ZnAlPSe (R3m), +2.4% biaxial strain in the (0001) plane by HSE06 -> calculated band gap 2.83 eV
NbK2SbO6 (Fm-3m) by QSGW -> calculated band gap 5.32 eV
W2HfC2 (Immm), lattice fixed to that of TiW2C2 by HSE12s+SOC -> calculated band gap 0.00 eV
InAlO3 (R3m), +1.5% uniaxial strain along [11-20], other dimensions held by GGA-PBEsol -> calculated band gap 2.03 eV
AlScN2 (Pmc2_1) by HSE06 -> calculated band gap 2.79 eV
Ba4PI2Br3 (Cm) by r²SCAN0 -> calculated band gap 3.29 eV
K2Rb3CsAs2 (P3m1) by HISS -> calculated band gap 0.72 eV
In7P2As2Sb3 (R3m), uniaxial [0001] strain of +2.4%, laterally clamped by HSE06 -> calculated band gap 0.00 eV
AgYP (P-6m2) by HISS -> calculated band gap 0.00 eV
AgMg2GaO4 (I-42m) by r²SCAN -> calculated band gap 1.36 eV
cubic SnBaO3 by GW (G0W0@HSE06) -> calculated band gap 3.20 eV [experimental value: band gap = 3.1 eV (perovskite)]
Zr4CN (I-4m2), lattice fixed to that of Ti4CN by HISS -> calculated band gap 0.00 eV